[r2SCAN meta-GGA] 4H-SiC (P63mc), N–C complex (NC–CSi), 4H polytype, charge +1, on the Si site with 4 C at 1.88 to 1.89 Å and the C site with 4 Si at 1.88 to 1.90 Å (remark: such values missed their lab check; the frozen core may make Si's shifts 10 to 20% too large): initial-state Si 2p core-level binding-energy shift relative to the perfect crystal, averaged over 3 atoms 2.4 Å from the defect center = 0.54 eV, initial-state Si 2p ΔBE referenced to the defect-free host (1 atom, distance to defect center 3.1 Å, algebraic minimum over 2 nonequivalent sites at that distance) = 0.51 eV, initial-state Si 2p core-level binding energy shift relative to the pristine crystal, averaged over 2 atoms at 3.1 Å from the defect center (higher value of 2 inequivalent site types at that distance) = 0.57 eV, initial-state Si 2p core-level binding-energy shift relative to the perfect crystal, averaged over 3 atoms 3.8 Å from the defect center = 0.56 eV
[r2SCAN meta-GGA] Si, O–Pt complex (O(i)–Pt(Si)), charge 0 (remark: such values missed their lab check; one k-point can split like atoms by about 0.3 eV; the frozen core may make Si's shifts 10 to 20% too large): initial-state Si 2p BE shift vs. pristine bulk (one atom, 1.3 Å from defect center) = 0.48 eV, initial-state Si 2p core-level binding-energy shift relative to the perfect crystal, averaged over 2 atoms 2.8 Å from the defect center = 0.11 eV, initial-state Si 2p BE shift vs. pristine bulk (one atom, 2.9 Å from defect center) = 0.33 eV, initial-state Si 2p core-level binding-energy shift relative to the perfect crystal, averaged over 2 atoms 3.2 Å from the defect center = -0.17 eV, initial-state Si 2p BE shift vs. pristine bulk (one atom, 3.4 Å from defect center) = -0.09 eV, initial-state Si 2p core-level binding-energy shift relative to the perfect crystal, averaged over 2 atoms 3.8 Å from the defect center = -0.20 eV